DFT results

monoclinic Ca6Al2C [C2/m] by r²SCAN => atomic volume 29.4 Å³/atom
hexagonal ZnMoN2 [P63mc] by WC => density of states within about 0.2 eV of the Fermi energy 0.035 states/eV per atom
tetragonal InGa2P2As [I-4m2], at 0.5 GPa by r²SCAN (remark: without LO-TO splitting) => ω_max(Γ) 358 1/cm
SnHgS2 [P-3m1] by sX-LDA (remark: doubtful: the gap is so narrow that the bands may be crossed or inverted) => calculated band gap Eg 0.05 eV